With transition-state theory on r2SCAN+rVV10, we obtain for the reaction Ru(dmbd)(CO)3 → Ru(dmbd)(CO)2* + CO* (Ru(dmbd)(CO)3 = tricarbonyl(2,3-dimethylbutadiene)ruthenium) on uncovered WC(0001) terminated by W (0.88 nm² cell, gas at 10 Pa) (remark: this method missed its lab check on sticking probabilities; a lower path may exist; other bonds change too) a log10 of the prefactor of the reaction from the adsorbed state in s⁻¹ (250 °C) of 13.2 and a log10 of the rate constant of the reaction from the adsorbed state in s⁻¹ (250 °C) of 5.3.

Calculations on the reaction [C6H6N]* + MoCp2H2 → H* + [C6H6N]MoH(C5H5)2* (MoCp2H2 = bis(cyclopentadienyl)dihydridomolybdenum) at a full inhibitor layer of aniline (bound by aniline → C6H6N* + ½ H2; 2.7 per nm²) on bare W(110) (1.48 nm² cell, gas at 10 Pa) with transition-state theory on r2SCAN+rVV10 (remark: not checked against measurements; from a constrained structure, not a true saddle; the true top may be higher; with estimated vibrations) yield a log10 of the prefactor of the reaction from the adsorbed state in s⁻¹ (250 °C) of 12.2 and a log10 of the rate constant of the reaction from the adsorbed state in s⁻¹ (250 °C) of -2.8.